hybrid DFT (HSE06) predicts that a P-on-Si substitution in disilicon dinitride oxide (Cmc2$_{1}$) (net spin 1 μB at charge 0 and 0 μB at charge -1) (remark: one charge is never the lowest (negative U); it has rearranged away from the named sites; one vibration describes it poorly; such barriers missed their lab check, and real ones can be far lower) has a ΔE$_{b}$ for electron capture, q = 0 (classical, from potential energy curves along the configuration coordinate) of 0.07 eV and a Marcus-theory energy barrier to electron capture, initial charge 0 of 0.00 eV.

hybrid DFT (HSE06) gives a complex of a S-on-N substitution and a Ca-on-Ga substitution in wurtzite gallium nitride (net spin 1 μB at charge +1 and 0 μB at charge 0) (remark: the carrier changes its orbital on the way; such barriers missed their lab check, and real ones can be far lower) a ΔE$_{b}$ for electron capture, q = +1 (classical, from potential energy curves along the configuration coordinate) of 1.96 eV and a Marcus barrier for hole capture in charge state 0 of 0.03 eV.

DD-r²SCAN gives a W interstitial defect in α-alumina (net spin 0 μB at charge +4 and 1 μB at charge +3) (remark: the same atoms are lower as another defect; a lower electronic state was found; one charge is never the lowest (negative U); the spin is unsure; it has rearranged away from the named sites; such barriers missed their lab check, and real ones can be far lower) a height of the crossing point above the initial-state minimum in the configuration coordinate diagram, hole capture at q = +3 of 1.50 eV and a Marcus barrier for hole capture in charge state +3 of 1.40 eV.

HISS predicts that a complex of a N interstitial defect and C on a lattice site in c-silicon (net spin 0 μB at charge +1 and 1 μB at charge 0) (remark: the carrier changes its orbital on the way; such barriers missed their lab check, and real ones can be far lower) has a height of the crossing point above the initial-state minimum in the configuration coordinate diagram, hole capture at q = 0 of 0.18 eV and a Marcus barrier for hole capture in charge state 0 of 0.16 eV.

HISS gives Li on Zn's site next to interstitial F in InGaZnO4 (P2/m) (with its cations ordered, net spin 4 μB at charge +2 and 3 μB at charge +1) (remark: the same atoms are lower as another defect; such barriers missed their lab check, and real ones can be far lower) a height of the crossing point above the initial-state minimum in the configuration coordinate diagram, hole capture at q = +1 of 0.14 eV.

DFT (r2SCAN) predicts that a complex of the Si vacancy and a C antisite on the Si site in 4H-silicon carbide (on the hexagonal site of Si and the quasi-cubic site of Si, net spin 2 μB at charge 0 and 3 μB at charge -1, in a metastable form at charge 0) (remark: may be a broken-symmetry spin state; the spin is unsure; such barriers missed their lab check, and real ones can be far lower) has a height of the crossing point above the initial-state minimum in the configuration coordinate diagram, hole capture at q = -1 of 0.58 eV and a Marcus barrier for hole capture in charge state -1 of 0.55 eV.

DD-r²SCAN predicts that a complex of the Al vacancy and a Si-on-Al substitution in wurtzite aluminum nitride (P6$_{3}$mc) (net spin 2 μB at charge 0 and 1 μB at charge -1) (remark: from an extrapolated curve; such barriers missed their lab check, and real ones can be far lower) has a height of the crossing point above the initial-state minimum in the configuration coordinate diagram, hole capture at q = -1 of 1.37 eV.

DFT (r2SCAN) gives N on O's site in monoclinic ZrO2 (P21/c) (on the O site with 3 Zr neighbours at a mean 2.09 Å, net spin 0 μB at charge +1 and 1 μB at charge 0) (remark: one charge is never the lowest (negative U); a lower electronic state was found; one vibration describes it poorly; the host also self-traps holes; such barriers missed their lab check, and real ones can be far lower) a height of the crossing point above the initial-state minimum in the configuration coordinate diagram, hole capture at q = 0 of 0.38 eV.

hybrid DFT (HSE06) gives Re on In's site in bixbyite In2O3 (Ia-3) (on the In site with 6 O neighbours at a mean 2.19 Å, net spin 0 μB at charge +4 and 1 μB at charge +3) (remark: the host also self-traps holes; such barriers missed their lab check, and real ones can be far lower) a height of the crossing point above the initial-state minimum in the configuration coordinate diagram, hole capture at q = +3 of 0.00 eV and a Marcus barrier for hole capture in charge state +3 of 0.00 eV.

DD-r²SCAN predicts that an oxygen divacancy in ordered Hf$_{0.5}$Zr$_{0.5}$O$_{2}$ (Pc) (on the O site with 2 Hf + 1 Zr neighbours at a mean 2.11 Å and the O site with 2 Hf + 2 Zr neighbours at a mean 2.19 Å, net spin 1 μB at charge +3 and 0 μB at charge +2, in a metastable form at charge +3) (remark: one charge is never the lowest (negative U); the pair isn't bound at some charges; from an extrapolated curve; such barriers missed their lab check, and real ones can be far lower) has a ΔE$_{b}$ for electron capture, q = +3 (classical, from potential energy curves along the configuration coordinate) of 0.57 eV.

DFT (r2SCAN) predicts that a Sr-on-Hf substitution in hafnium oxide (Pca2$_{1}$) (net spin 1 μB at charge -1 and 0 μB at charge -2) (remark: one charge is never the lowest (negative U); such barriers missed their lab check, and real ones can be far lower) has a ΔE$_{b}$ for electron capture, q = -1 (classical, from potential energy curves along the configuration coordinate) of 1.35 eV.

hybrid DFT (HSE06) predicts that an Au-on-Ti substitution in tetragonal strontium titanate (I4/mcm) (net spin 1 μB at charge -2 and 0 μB at charge -3) (remark: one charge is never the lowest (negative U); one vibration describes it poorly; depends on the cell's size; may include a distortion of the host itself; such barriers missed their lab check, and real ones can be far lower) has a ΔE$_{b}$ for electron capture, q = -2 (classical, from potential energy curves along the configuration coordinate) of 0.29 eV, a Marcus-theory energy barrier to electron capture, initial charge -2 of 0.05 eV, a height of the crossing point above the initial-state minimum in the configuration coordinate diagram, hole capture at q = -3 of 0.30 eV and a Marcus barrier for hole capture in charge state -3 of 0.06 eV.

hybrid DFT (HSE06) predicts that a Sc-on-B substitution in zinc-blende boron arsenide (net spin 1 μB at charge +1 and 0 μB at charge 0) (remark: it has rearranged away from the named sites; from an extrapolated curve; such barriers missed their lab check, and real ones can be far lower) has a height of the crossing point above the initial-state minimum in the configuration coordinate diagram, hole capture at q = 0 of 0.06 eV and a Marcus barrier for hole capture in charge state 0 of 0.04 eV.

DD-r²SCAN predicts that a complex of an O interstitial defect and a P-on-Si substitution in beta-silicon nitride (net spin 1 μB at charge 0 and 0 μB at charge -1) (remark: it has rearranged away from the named sites; from an extrapolated curve; such barriers missed their lab check, and real ones can be far lower) has a height of the crossing point above the initial-state minimum in the configuration coordinate diagram, hole capture at q = -1 of 0.57 eV.

DFT (r2SCAN) predicts that a N-on-O substitution in rutile tin dioxide (net spin 0 μB at charge +5 and 1 μB at charge +4) (remark: it has rearranged away from the named sites; the same atoms are lower as another defect; an unsure charge correction; one charge would lose its carrier to a band; the carrier changes its orbital on the way; such barriers missed their lab check, and real ones can be far lower) has a height of the crossing point above the initial-state minimum in the configuration coordinate diagram, hole capture at q = +4 of 0.70 eV.

DFT (r2SCAN) predicts that N on O's site in cubic Sc2O3 (Ia-3) (net spin 1 μB at charge 0 and 0 μB at charge -1) (remark: from an extrapolated curve; such barriers missed their lab check, and real ones can be far lower) has a height of the crossing point above the initial-state minimum in the configuration coordinate diagram, hole capture at q = -1 of 0.07 eV.